Calculated properties

When rhombohedral ordered Mg0.5Zn0.5S (R3m) is calculated with HSE06 hybrid DFT, the theoretical energy band gap is 3.65 eV.